PBE predicts that Co₂PrGe₂ (I4/mmm, no. 139) has a shear modulus μ of 59.7 GPa and a modulus of elasticity in tension of 152 GPa.

PBE predicts that Al₁₂Ta₂Ti₃Si₃ (I4/mmm, no. 139) has a shear modulus μ of 92 GPa and a modulus of elasticity in tension of 220 GPa.

r2SCAN+rVV10 predicts that Cs2TlScBr6 (Fm-3m) has a shear modulus μ of 7 GPa and a modulus of elasticity in tension of 19 GPa.

r2SCAN predicts that potassium tetrafluoroscandate (Cmcm, no. 63) has a shear modulus μ of 24 GPa and a modulus of elasticity in tension of 61 GPa.

r2SCAN gives EuBaSi₄ (P3̄m1, no. 164) a shear modulus μ of 43 GPa and a modulus of elasticity in tension of 103 GPa.

r2SCAN+rVV10 predicts that Sr2ScO3Cl (P4/nmm) has a shear modulus μ of 50 GPa and a modulus of elasticity in tension of 126 GPa.

r2SCAN gives Ba2VMoO6 (Fm-3m) a shear modulus μ of 101 GPa and a modulus of elasticity in tension of 247 GPa.

PBE gives elpasolite Cs2NaBiF6 (Fm-3m) a shear modulus μ of 15.1 GPa and a modulus of elasticity in tension of 38 GPa.

r2SCAN+rVV10 gives Al₃CsF₁₀ (Immm, no. 71) a shear modulus μ of 42 GPa and a modulus of elasticity in tension of 101 GPa.

r2SCAN predicts that Ca3Al2B14 (I4/mmm) (no spin) has a shear modulus μ of 89 GPa and a modulus of elasticity in tension of 220 GPa.

r2SCAN predicts that GaIr₄Ni₂W (P4/mmm, no. 123) has a shear modulus μ of 139 GPa and a modulus of elasticity in tension of 360 GPa.

r2SCAN predicts that NiTaSi (P6̄2m, no. 189) has a shear modulus μ of 124 GPa and a modulus of elasticity in tension of 316 GPa.

PBE gives Sn₂Ni₂Y (P2₁/m, no. 11) a shear modulus μ of 23.6 GPa and a modulus of elasticity in tension of 65 GPa.

r2SCAN+rVV10 gives Bi₂InNaK₂ (Ibam, no. 72) a shear modulus μ of 10 GPa and a modulus of elasticity in tension of 26 GPa.

r2SCAN gives LaIr3PtBe4 (P4/nmm) a shear modulus μ of 56 GPa and a modulus of elasticity in tension of 150 GPa.

PBE gives TaV2B4 (Immm) a shear modulus μ of 223.8 GPa and a modulus of elasticity in tension of 532 GPa.

PBE predicts that V₂B₃ (Cmcm, no. 63) has a shear modulus μ of 240 GPa and a modulus of elasticity in tension of 560 GPa.

r2SCAN predicts that TiVAs (I4/mmm) has a shear modulus μ of 72 GPa and a modulus of elasticity in tension of 188 GPa.

r2SCAN predicts that AlZnNi₂ (Fm3̄m, no. 225) has a shear modulus μ of 52 GPa and a modulus of elasticity in tension of 141 GPa.

r2SCAN+rVV10 gives PtLaSb (F4̄3m, no. 216) a shear modulus μ of 30.2 GPa and a modulus of elasticity in tension of 82 GPa.

r2SCAN predicts that Ni₄Sb (I4/m, no. 87) has a shear modulus μ of 59 GPa and a modulus of elasticity in tension of 162 GPa.

r2SCAN gives monoclinic ZrO2 (P21/c) a shear modulus μ of 92 GPa and a modulus of elasticity in tension of 237 GPa. Experiment gives it a shear modulus of 96.5 GPa (monoclinic) and a Young's modulus of 250 GPa (monoclinic).

r2SCAN gives GdNaO₂ (I4₁/amd, no. 141) a shear modulus μ of 56 GPa and a modulus of elasticity in tension of 141 GPa.

r2SCAN gives Cd₄Pt₂K (P4/mmm, no. 123) a shear modulus μ of 14 GPa and a modulus of elasticity in tension of 38 GPa.